## Ga₂AlN₂P (Imm2), (1 0 0) face, 10.2 Å film
PBEsol+D3(BJ) results
ionization energy: 5.41 eV

## BaV₂MoO₈ (C2/m)
PBEsol+DMFT results
largest lasting moment of a d shell in the paramagnet: 1.275 μB
largest instantaneous moment of a d shell: 1.904 μB